Simulation summary

Task: estimate the PET-OMat-S (machine-learned potential) result for PtAu3 (P4/mmm).
Answer: volume 17.3 Å³/atom

Task: estimate the DFT (r2SCAN) result for tetragonal Al2S2Te (I41md, tetragonal).
Answer: volume 25.7 Å³/atom

Task: estimate the EAM (force field) result for monoclinic CoCu3Ni (Cm, monoclinic).
Answer: volume 11.5 Å³/atom

Q: What does DFT (r2SCAN) give for trigonal InAlAs2 (P3m1, trigonal)?
A: The volume is 25.5 Å³/atom.